First-principles data

We ran HSE06-D3(BJ) on r2SCAN+rVV10 geometries on a bilayer of BiTeI (I-Bi-Te from the bottom) on BiTeI (Te-Bi-I from the bottom) midway between AbC AcB and AbC BaC stacking (sites lettered from the bottom, anions in capitals) (remark: not checked against measurements; sensitive to the layer spacing, which this method didn't relax) and found that its energy relative to AbC AcB stacking is 25.60 meV per unit cell.